Calculated properties

At the r²SCAN+rVV10 level, a neutral In vacancy in Ir3InB [Pm-3m] (40-atom cell, from the pure elements) shows a formation energy of 3.0 eV.

According to r²SCAN+D3(BJ)-ATM+SOC, neutral H at an interstitial site in N₄TaW₃ [#25] (32-atom host supercell, chemical potentials taken from the elemental phases) (remark: doubtful: it includes the strain energy of another functional's geometry) has a formation energy of 1.6 eV.

At the vdW-DF3-opt2 level, the neutral Zn vacancy in Hg₃Se₂Te₂Zn [#6] (32-atom host supercell, chemical potentials taken from the elemental phases) shows a formation energy of 1.5 eV.

At the DFT-PBEsol level, the neutral Al vacancy (site 2 of 3) in Al₃PtY₄ [#25] (32-atom host supercell, chemical potentials taken from the elemental phases) shows a formation energy of 1.8 eV.

At the PET-MAD-S 1.6 (machine-learned potential) level, the neutral Ge vacancy in Ge₄NiRu [#69] (24-atom host supercell, chemical potentials taken from the elemental phases) shows a formation energy of 0.9 eV.

At the MACE-MPA-0 (machine-learned potential) level, the neutral Si vacancy (site 1 of 2) in ordered Sn₀.₂Ge₀.₆Si₀.₂ [#44] (30-atom host supercell, chemical potentials taken from the elemental phases) shows a formation energy of 2.1 eV.

At the DFT-PBEsol level, a neutral Zn-on-Sr antisite in SrY3Zn4 [P4/mmm] (32-atom cell, from the pure elements) shows a formation energy of 0.6 eV.

According to PET-OMAD-S (machine-learned potential), the neutral Sn vacancy (site 2 of 5) in ordered Sn₀.₅Ge₀.₄Si₀.₁ [#8] (30-atom host supercell, chemical potentials taken from the elemental phases) has a formation energy of 1.3 eV.

According to DFT-HSE06, neutral N at an interstitial site in Ba₄In₂O [#11] (28-atom host supercell, chemical potentials taken from the elemental phases) (remark: doubtful: it includes the strain energy of another functional's geometry) has a formation energy of -0.5 eV.

At the DFT-r2SCAN level, a neutral Se-on-Sn antisite (next to 4 S and 2 Se) in PbSSeSn [#10] (32-atom host supercell, chemical potentials taken from the elemental phases) (remark: doubtful) shows a formation energy of 2.2 eV.

At the SevenNet-0 (machine-learned potential) level, the neutral Rh vacancy in Ga₃RhSr [#107] (25-atom host supercell, chemical potentials taken from the elemental phases) shows a formation energy of 1.5 eV.

According to DFT (LDA), the neutral Ca vacancy in CaNiSi₃ [#107] (25-atom host supercell, chemical potentials taken from the elemental phases) (remark: doubtful: it includes the strain energy of another functional's geometry) has a formation energy of 3.4 eV.